{"formula": "pristine (001) facet of C54-type TiSi2", "case": "Ti atom (bonded to 4 Br, and to 2 Si and 2 Ti of the surface) of intact adsorbed TiBr4, coverage 0.64 per nm²", "xc": "r2SCAN+rVV10", "remark": "the thin slab distorts; the surface is metastable, as it has a lower form; partly dissociated, with a bond stretched by over 18%", "d_min(Ti–Br) [Å]": 2.52, "longest Ti-Br bond distance [Å]": 2.87, "d(Ti–Si_surf) [Å]": 2.47, "adsorbate–surface Ti–Ti bond length [Å]": 3.10, "Δz above the uppermost heavy atom of the adsorbate-free surface [Å]": 2.0}